We ran r²SCAN on Os substituting for Fe in FeSi (space group Pm-3m) (6.25% Os) and found that its lattice constant a is 2.745 Å, its mean distance between the dopant and its 8 nearest neighbours is 2.439 Å and its relative change in mean atomic volume is 2.015 %.
We ran HSE06 on Si substituting for Sn in Rh2In2Sn (space group P4/mbm) (1 in 6) and found that its energy of substitution is -0.01 eV.
When a neutral indium vacancy (V(In)) (site 2 of 3) in ordered CuIn1.5Ga0.5 (space group No. 115) (24 atoms per supercell, pure elements as reference) is calculated with GGA-PBEsol (remark: doubtful), the formation enthalpy is 1.25 eV.
We ran r²SCAN+rVV10 on substitutional nickel on the titanium site (Ni(Ti)) in SrTiO3 (space group No. 74) (1/6 substitution) and found that its theoretical largest gap near E_F is 0.945 eV and its theoretical HOMO-LUMO energy gap ΔE_HL is 0.945 eV. In the lab, undoped SrTiO3 (cubic perovskite, Pm-3m) shows a band gap of 3.25 eV.
When Ta substituting for Mo in WMoSi2 (space group P4mm) (1 in 8) is calculated with GGA-PBEsol, the energy of substitution is 0.12 eV.
When a Ni2CuAl4(11-20) slab (space group No. 160) (4.1-Å-thick slab) is calculated with PET-OMat-S (machine-learned potential), the surface energy σ is 1.40 J m-2.
We ran r²SCAN on substitutional silicon on the gallium site (Si(Ga)) in MgIr4Zn2Ga (space group No. 123) (1/4 substitution) and found that its lattice constant a is 4.262 Å, its lattice parameter c is 6.060 Å, its mean distance between the dopant and its 8 nearest neighbours is 2.530 Å and its relative change in mean atomic volume is -0.539 %.
We ran GGA-PBEsol on CoCrP2 (space group No. 26) and found that its atomic volume is 11.5 Å³/atom.
We ran r²SCAN+rVV10 on a neutral niobium vacancy (V(Nb)) in Nb2NiSi2 (space group No. 71) (35 atoms per supercell, pure elements as reference) and found that its formation enthalpy is 3.91 eV.
We ran r²SCAN+SOC on neutral helium in an interstitial position (He(i)) in Y8Ru (space group No. 189) (supercell size: 27 atoms) and found that its density of states within about 0.4 eV of the Fermi energy is 1.163 states/eV per atom.
We ran BEEF-vdW on a CoNi2Se4(001) slab (space group No. 12) (5.3-Å-thick slab) and found that its workfunction is 5.41 eV.
When CoPd2 (space group No. 12) is calculated with MACE-MPA-0 (machine-learned potential), the formation energy is 0.01 eV atom⁻¹.
When the (100) surface of MnPd2Ga (space group I4/mmm) (7.9 Å film) is calculated with r²SCAN, the total magnetic moment per atom is 1.17 μ_B/atom.
We ran B1WC on a neutral sulfur-on-selenium antisite defect (S(Se)) in ordered AgTe0.5SSe0.5 (space group No. 9) (supercell size: 48 atoms) and found that its theoretical largest gap near E_F is 2.216 eV and its theoretical HOMO-LUMO energy gap ΔE_HL is 2.216 eV.
When a neutral rubidium vacancy (V(Rb)) in ordered Cs0.5Rb0.5CdP (space group No. 164) (24 atoms per supercell, pure elements as reference) is calculated with LDA (remark: doubtful: it includes the strain energy of another functional's geometry), the formation enthalpy is 2.24 eV.
We ran PET-OMat-S (machine-learned potential) on a neutral sulfur-on-lead antisite defect (S(Pb)) in MgPb2S3 (space group No. 71) (30 atoms per supercell, pure elements as reference) and found that its formation enthalpy is 3.15 eV.